Q: What does CCSD(T) on pairs of molecules (with Hartree-Fock, MP2 and D4 for the rest) give for C2N2Se2 (P2_12_12_1, No. 19)?
A: The lattice energy at the CCSD(T) level is 101 kJ mol⁻¹.